First-principles data

amorphous In-Ga mixed oxide with a molar In-to-Ga ratio of 1:5, O atom (bonded to 2 In and 1 Ga; 2.90 Å from the defect) at an O vacancy holding two H (charge +2; as one H on metal and a hydroxyl; the missing O was bonded to 1 In and 2 Ga; nearest metals Ga at 1.8 Å, Ga at 1.9 Å, In at 2.5 Å, Ga at 3.2 Å and Ga at 3.6 Å) by HSE06 on r2SCAN geometries (remark: such values missed their lab check; a learned potential made the glass; the sign means little, as η is near 1) -> oxygen-17 quadrupolar coupling C_Q 5.05 MHz